Calculated properties

- In0.1875Ga0.8125As0.0625Sb0.9375/In0.4375Al0.5625As0.5625Sb0.4375 heterojunction (substrate: GaSb(001)): HSE06+SOC electron barrier from In0.1875Ga0.8125As0.0625Sb0.9375 into In0.4375Al0.5625As0.5625Sb0.4375 0.134 eV, hole barrier from In0.1875Ga0.8125As0.0625Sb0.9375 into In0.4375Al0.5625As0.5625Sb0.4375 0.568 eV, theoretical band gap of In0.1875Ga0.8125As0.0625Sb0.9375 0.380 eV, theoretical band gap of In0.4375Al0.5625As0.5625Sb0.4375 1.08 eV
- Si0.1875Ge0.8125/Si0.53125Ge0.46875 heterojunction (substrate: Si0.5Ge0.5(001)): HSE06+SOC electron barrier from Si0.1875Ge0.8125 into Si0.53125Ge0.46875 -0.206 eV, hole barrier from Si0.1875Ge0.8125 into Si0.53125Ge0.46875 0.349 eV, theoretical band gap of Si0.1875Ge0.8125 0.812 eV, theoretical band gap of Si0.53125Ge0.46875 0.955 eV
- β-Al0.25In0.25Ga1.5O3/β-Al0.5Ga1.5O3 on β-Ga2O3(010): a dielectric-dependent hybrid+SOC electron barrier from β-Al0.25In0.25Ga1.5O3 into β-Al0.5Ga1.5O3 0.469 eV, theoretical band gap of β-Al0.25In0.25Ga1.5O3 5.02 eV, theoretical band gap of β-Al0.5Ga1.5O3 5.44 eV
- Si0.3125Ge0.6875/Si0.8125Ge0.1875 heterojunction (substrate: Si0.75Ge0.25(001)): HSE06+SOC electron barrier from Si0.3125Ge0.6875 into Si0.8125Ge0.1875 -0.257 eV, hole barrier from Si0.3125Ge0.6875 into Si0.8125Ge0.1875 0.494 eV, theoretical band gap of Si0.3125Ge0.6875 0.771 eV, theoretical band gap of Si0.8125Ge0.1875 1.01 eV
- GaAs0.875Sb0.125/In0.5Ga0.5P heterojunction (substrate: GaAs(001)): HSE06+SOC electron barrier from GaAs0.875Sb0.125 into In0.5Ga0.5P 0.211 eV, hole barrier from GaAs0.875Sb0.125 into In0.5Ga0.5P 0.672 eV, theoretical band gap of GaAs0.875Sb0.125 1.06 eV, theoretical band gap of In0.5Ga0.5P 1.94 eV
- In0.1875Ga0.8125As0.5625P0.4375/In0.3125Ga0.6875P heterojunction (substrate: GaAs(001)): HSE06+SOC electron barrier from In0.1875Ga0.8125As0.5625P0.4375 into In0.3125Ga0.6875P 0.204 eV, hole barrier from In0.1875Ga0.8125As0.5625P0.4375 into In0.3125Ga0.6875P 0.234 eV, theoretical band gap of In0.1875Ga0.8125As0.5625P0.4375 1.52 eV, theoretical band gap of In0.3125Ga0.6875P 1.96 eV
- In0.9375Ga0.0625As/InAs0.5P0.5 heterojunction (substrate: In0.875Al0.125As(001)): HSE06+SOC electron barrier from In0.9375Ga0.0625As into InAs0.5P0.5 0.235 eV, hole barrier from In0.9375Ga0.0625As into InAs0.5P0.5 0.186 eV, theoretical band gap of In0.9375Ga0.0625As 0.322 eV, theoretical band gap of InAs0.5P0.5 0.743 eV
- MgS/Zn0.0625Mg0.9375S on GaAs(001): HSE06+SOC electron barrier from MgS into Zn0.0625Mg0.9375S -0.0620 eV, hole barrier from MgS into Zn0.0625Mg0.9375S -0.0905 eV, theoretical band gap of MgS 4.53 eV, theoretical band gap of Zn0.0625Mg0.9375S 4.38 eV
- In0.5Al0.3125Ga0.1875As/In0.5Ga0.5As0.5Sb0.5 heterojunction (substrate: InP(001)): HSE06+SOC electron barrier from In0.5Al0.3125Ga0.1875As into In0.5Ga0.5As0.5Sb0.5 0.0240 eV, hole barrier from In0.5Al0.3125Ga0.1875As into In0.5Ga0.5As0.5Sb0.5 -0.729 eV, theoretical band gap of In0.5Al0.3125Ga0.1875As 1.11 eV, theoretical band gap of In0.5Ga0.5As0.5Sb0.5 0.409 eV
- β-Al0.25Ga1.75O3/β-Al1.5In0.5O3 heterojunction (substrate: β-Al0.25Ga1.75O3(−201)): a dielectric-dependent hybrid+SOC electron barrier from β-Al0.25Ga1.75O3 into β-Al1.5In0.5O3 0.792 eV, theoretical band gap of β-Al0.25Ga1.75O3 5.31 eV, theoretical band gap of β-Al1.5In0.5O3 6.11 eV
- MgS/MgS0.25Se0.75 heterojunction (substrate: GaAs(001)): HSE06+SOC electron barrier from MgS into MgS0.25Se0.75 -0.125 eV, theoretical band gap of MgS 4.53 eV, theoretical band gap of MgS0.25Se0.75 3.57 eV
- In0.5625Ga0.4375As/In0.375Al0.625As on InP(001): HSE06+SOC electron barrier from In0.5625Ga0.4375As into In0.375Al0.625As 0.709 eV, hole barrier from In0.5625Ga0.4375As into In0.375Al0.625As 0.301 eV, theoretical band gap of In0.5625Ga0.4375As 0.601 eV, theoretical band gap of In0.375Al0.625As 1.61 eV
- β-Al0.25Ga1.75O3/β-Al1.5In0.5O3 heterojunction (substrate: β-Al0.5Ga1.5O3(001)): a dielectric-dependent hybrid+SOC electron barrier from β-Al0.25Ga1.75O3 into β-Al1.5In0.5O3 0.548 eV, theoretical band gap of β-Al0.25Ga1.75O3 5.35 eV, theoretical band gap of β-Al1.5In0.5O3 6.14 eV
- In0.625Ga0.375As0.6875P0.3125/InAs0.5P0.5 on InP(001): HSE06+SOC electron barrier from In0.625Ga0.375As0.6875P0.3125 into InAs0.5P0.5 -0.00712 eV, hole barrier from In0.625Ga0.375As0.6875P0.3125 into InAs0.5P0.5 0.0316 eV, theoretical band gap of In0.625Ga0.375As0.6875P0.3125 0.810 eV, theoretical band gap of InAs0.5P0.5 0.834 eV
- β-Al0.5Ga1.5O3/β-Al1.5Ga0.5O3 heterojunction (substrate: β-Al1.5Ga0.5O3(010)): a dielectric-dependent hybrid+SOC electron barrier from β-Al0.5Ga1.5O3 into β-Al1.5Ga0.5O3 1.09 eV, theoretical band gap of β-Al0.5Ga1.5O3 5.74 eV, theoretical band gap of β-Al1.5Ga0.5O3 7.06 eV
- Al0.125Ga0.875As/Al0.0625Ga0.9375As on GaAs(001): HSE06+SOC electron barrier from Al0.125Ga0.875As into Al0.0625Ga0.9375As -0.0297 eV, hole barrier from Al0.125Ga0.875As into Al0.0625Ga0.9375As -0.0359 eV, theoretical band gap of Al0.125Ga0.875As 1.44 eV, theoretical band gap of Al0.0625Ga0.9375As 1.37 eV